First-principles data

[PBEsol on HSE06 geometries] zinc-blende GaP, S substituting for P paired with a vacancy on the Ga sublattice, charge -1, spin 1/2, about Cs symmetry, nucleus: P with 3 Ga at 2.33 to 2.37 Å, with the most spin, mean of 2 alike (remark: the isotropic part lacks core polarization; in a test radical the isotropic part was over 25% off the all-electron value): isotropic ³¹P hyperfine coupling a = 381 MHz, axial ³¹P hyperfine coupling b (A∥ = a + 2b) = 88.7 MHz